{"compound": "K2CuVSe4(100) surface", "space_group": "Fddd", "system": "5.5 Å thick layer", "method": "DFT-LDA", "electron affinity [eV]": 3.97}
{"compound": "Ni3In4(001) surface", "space_group": "C2/m", "system": "14.7 Å thick layer", "method": "r2SCAN meta-GGA", "mean distance to the closest neighbouring atom [Å]": 2.563, "vertical distance between the film's topmost and bottommost nuclei [Å]": 12.93, "minimum nearest-neighbour distance [Å]": 2.481}
{"compound": "Ba4Ca2FeRuSe12", "space_group": "C2/m", "method": "DFT (PBEsol)", "remark": "doubtful: the cell and its end members may not have kept one structure", "E_mix (ref. Ba2CaRuSe6 and Ba2CaFeSe6, both I4/m) [meV per atom]": -3.268}
{"compound": "Mg2SnSiAs4(100) surface", "space_group": "I-4", "system": "12.0 Å thick layer", "method": "HISS", "calculated electronic band gap [eV]": 1.67}